Calculated properties

[DFT-PBEsol] orthorhombic ordered YSc₂In₀.₅Ga₀.₅N₄ in Fmm2: mean distance from Ga to its 6 nearest neighbours = 2.284 Å
[DFT-r2SCAN] orthorhombic Al₂GaRh₃Th₃ in Amm2: mean distance from Ga to its 6 nearest neighbours = 2.799 Å